DFT results

Ac1 Fe1 La1 N3 (P21/m) was studied in r²SCAN, where its energy of formation equals -1.01 eV/atom.

Within r²SCAN, Au5 In2 Sb2 (P-1) is found to have an energy of formation of -0.10 eV/atom.

Within r²SCAN, Ca1 Ir2 La1 Zn1 (Imm2) is found to have an energy of formation of -0.63 eV/atom.

Within r²SCAN, Ge1 Mg1 Zn1 (Pnma) is found to have an energy of formation of -0.14 eV/atom.

Within r²SCAN, S6 U1 Y3 (P21/m) is found to have an energy of formation of -2.29 eV/atom.

Within r2SCAN+U, Mn4SnO8 (C2/m) is found to have an energy of formation of -1.91 eV/atom.

Co2 Mg1 Ta1 (Fm-3m) was studied in r²SCAN, where its energy of formation equals -0.09 eV/atom.

Cs4 Ga2 S5 (P-1) was studied in r2SCAN+rVV10, where its energy of formation equals -1.33 eV/atom.

Within r²SCAN, Co4 Ir5 Ta4 (I4/m) is found to have an energy of formation of -0.44 eV/atom.

Within r2SCAN+rVV10, C20H40CuN6O6 (P-1) is found to have an energy of formation of -0.22 eV/atom.

Within r²SCAN, Cr6 Sc1 Si6 (P6/mmm) is found to have an energy of formation of -0.26 eV/atom.

Ba2Pt3SbO12 (R-3m) was studied in r²SCAN, where its energy of formation equals -1.34 eV/atom.

Bi1 S4 Y5 (C2/m) was studied in r²SCAN, where its energy of formation equals -1.97 eV/atom.

Sr2MgNi16 (R3m) was studied in r²SCAN, where its energy of formation equals 0.00 eV/atom.

Cu1 Ni2 Sc3 (P-3m1) was studied in r²SCAN, where its energy of formation equals -0.40 eV/atom.

C20H12F4N2 (P21/c) was studied in r2SCAN+rVV10, where its energy of formation equals -0.17 eV/atom.